DFT results

crystal & case & functional & remark & isotropic ²⁹Si hyperfine coupling a [MHz] & axial ²⁹Si hyperfine coupling b (A∥ = a + 2b) [MHz] \\
\hline
4H-silicon carbide & Mg–Ti defect pair (Mg_Si–Ti_Si), 4H polytype, charge 0, spin 1, on the quasi-cubic site of Si and the quasi-cubic site of Si, about C1 symmetry, nucleus: Si with 4 C at 1.86 to 1.88 Å, 1.86 Å from the atom with the most spin & DD-PBE0 on HSE06 geometries & the ground state is unsure; the isotropic part lacks core polarization & 11.9 & -0.35 \\